[HSE06] In2AlAs3 in P3m1, same cell size and shape as In2AlP3: computed band-gap energy = 1.7 eV